Computed values

MAX-phase Mo2GaC, (0001) biaxial strain, ε = +1%
functional: DFT-HSE06
volume: 13.2 Å3/atom

MgHgZn2S4 (space group P3m1, #156)
functional: HSE03
volume: 22.1 Å3/atom

SnSeS4 (space group P2/m, #10), at 2 GPa
functional: optB88-vdW
volume: 21.4 Å3/atom

PdPbF6 (space group R-3)
functional: HSE12s
remark: doubtful: it relaxed to a cell whose proportions differ from the given one's by over 8%
volume: 18.8 Å3/atom

MgZn2O3 (space group P-3m1, #164)
functional: PET-OMAD-S (machine-learned potential)
directionally averaged lattice thermal conductivity κ_L at room temperature: 6.417 W/(m·K)
basal-plane (⊥ c) lattice thermal conductivity at room temperature: 6.790 W/(m·K)
c-axis component of the lattice thermal conductivity tensor at room temperature: 5.671 W/(m·K)
κ_l,avg (300 K, no isotope scattering): 6.510 W/(m·K)

MgCdSe2 (space group Pmmn)
functional: DFT-PBEsol
E_f: -0.85 eV atom⁻¹

Mn5Si (space group Cmmm, #65)
functional: OFR2
average DOS within approximately ±0.2 eV of the Fermi level: 1.099 states/eV per atom
spin polarisation in the vicinity of the Fermi level: 43.47 %
maximum atom-resolved spin moment: 2.275 μ_B

Cs2RbBr3F6 (space group C2/m, #12)
functional: PBEsol+D3(BJ)
remark: doubtful: it includes the strain energy of another functional's geometry
E_f: -1.93 eV atom⁻¹

Sr5N2S2 (space group C2/m, #12)
functional: DFT-HSE06
E_f: -1.24 eV atom⁻¹

Sr2AgAl (space group Amm2, #38)
functional: MACE-MPA-0 (machine-learned potential)
softest optical mode frequency at q = 0 (negative if unstable): 73.29 cm^-1

Ta2Rh2In (space group I4/mmm, #139)
functional: PET-OMAD-S (machine-learned potential)
Hill shear modulus: 50.27 GPa
E_VRH: 137.1 GPa
elastic tensor component C11: 229.7 GPa
elastic tensor component C12: 168.1 GPa
elastic tensor component C13: 147.9 GPa
elastic tensor component C33: 168.9 GPa

Ga4NP2As (space group Cm, #8)
functional: BEEF-vdW
volume: 19.1 Å3/atom

InAsS4 (space group I-4, #82)
functional: DFT-r2SCAN
volume: 26.4 Å3/atom

KAl2F7 (space group Cmmm, #65)
functional: DFT (LDA)
volume: 10.7 Å3/atom

LaIrGaN (space group P4/nmm, #129), at the lattice parameters of LaPtGaN
functional: DFT-PBEsol
intrinsic resistivity at 300 K: 58.1 micro-ohm cm

ordered InP0.25Sb0.75 (space group R3m, #160)
functional: DFT-HSE06
volume: 32.6 Å3/atom

chalcopyrite LiInS2 (space group I-42d)
functional: r2SCAN0
calculated E_g (direct): 4.223 eV
measured: LiInS2 (Pna21): band gap = 3.54 eV (single crystal)

HfZrTaNb5S12 (space group P1, #1)
functional: PET-MAD-S 1.6 (machine-learned potential)
elastic-constant Debye temperature T_D: 351.4 K

NiSi2P3 (space group Imm2, #44), uniaxial ε_[100] = +3%, ε_⊥ = 0
functional: DFT-PBEsol
average DOS within approximately ±0.2 eV of the Fermi level: 0.275 states/eV per atom
uniaxial stress (+ tensile, − compressive): 4.898 GPa

Co4Ni (space group I4/m)
functional: PET-OMat-S (machine-learned potential)
bulk modulus B: 169 GPa

PdSnF6 (space group R-3), -0.75% biaxial strain in the (0001) plane
functional: DFT-PBEsol
softest optical mode frequency at q = 0 (negative if unstable): 57.34 cm^-1

Zr2RuZn (space group P4/mmm)
functional: optB86b-vdW
remark: doubtful
Fermi-surface average of v_F: 3.379 10⁵ m/s

RbAuS2 (space group P4/mbm)
functional: DFT-PBEsol
bulk modulus B: 26 GPa

ordered Hf1.5Ti0.5Rh (space group P4mm, #99)
functional: PET-OMAD-S (machine-learned potential)
volume: 17.4 Å3/atom

C2Br4S2 (space group P21/c)
functional: r2SCAN+D3(BJ)
remark: doubtful
electron effective mass m*: 1.96 m₀

NaTlS5 (space group Cm, #8)
functional: DFT-r2SCAN
avg. NN distance at the Na site (10 neighbors): 3.383 angstrom

HfW (space group Fd-3m)
functional: HISS+SOC
remark: without LO-TO splitting
highest-frequency Γ mode without LO–TO splitting: 168 cm^-1

Cd2PbZnSe4 (space group I-42m, #121)
functional: HLE17
hole eff. mass (directional harmonic avg.): 0.810 m₀

La4PdPtSi6 (space group C2, #5)
functional: DFT-r2SCAN
volume: 21.9 Å3/atom

Pt2PdB (space group Imma, #74)
functional: DFT-r2SCAN
E_f: -0.21 eV atom⁻¹

TiCu2Ga (space group Fm-3m)
functional: TM
E_f: -0.29 eV atom⁻¹

BaPtSi3 (space group I4mm, #107)
functional: DFT-PBEsol
volume: 19.2 Å3/atom